We ran r2SCAN on NiPbSc [P-62m, hexagonal] and found that its real part of the dielectric function at 633 nm is 5.3 and its imaginary relative permittivity (2nk) at 633 nm is 21.
When Au4ScY3 [P4/mmm, tetragonal] is calculated with r2SCAN, the real part of the dielectric function at 633 nm is -3.2 and the imaginary relative permittivity (2nk) at 633 nm is 6.0.
When FePdRh2 [R-3m, rhombohedral] is calculated with r2SCAN, the real part of the dielectric function at 633 nm is -19 and the imaginary relative permittivity (2nk) at 633 nm is 26.
We ran r2SCAN on damiaoite (In2Pt) and found that its real part of the dielectric function at 633 nm is -12 and its imaginary relative permittivity (2nk) at 633 nm is 5.3.
We ran r2SCAN on RhY2Zn [Amm2, orthorhombic] and found that its real part of the dielectric function at 633 nm is -4.2 and its imaginary relative permittivity (2nk) at 633 nm is 16.
When Cu5Zn2Al2 [C2/m] is calculated with r2SCAN, the real part of the dielectric function at 633 nm is -8.2 and the imaginary relative permittivity (2nk) at 633 nm is 18.
When LaSn [Cmmm] is calculated with r2SCAN, the real part of the dielectric function at 633 nm is -1.2 and the imaginary relative permittivity (2nk) at 633 nm is 25.
We ran r2SCAN on MgCu2Zn [P4/mmm] and found that its real part of the dielectric function at 633 nm is -8.4 and its imaginary relative permittivity (2nk) at 633 nm is 5.8.
We ran r2SCAN on Sr3Ni2Si3 [Cmcm] and found that its real part of the dielectric function at 633 nm is -0.47 and its imaginary relative permittivity (2nk) at 633 nm is 10.
When ordered Hf0.2Ti0.8Fe [P4/mmm, tetragonal] is calculated with r2SCAN, the real part of the dielectric function at 633 nm is 21 and the imaginary relative permittivity (2nk) at 633 nm is 37.
When Al5IrMg [P4/mmm, tetragonal] is calculated with r2SCAN, the real part of the dielectric function at 633 nm is -7.9 and the imaginary relative permittivity (2nk) at 633 nm is 38.
We ran r2SCAN on Cu2PdS4Sn [I-42m, tetragonal] and found that its real part of the dielectric function at 633 nm is 1.1 and its imaginary relative permittivity (2nk) at 633 nm is 5.4.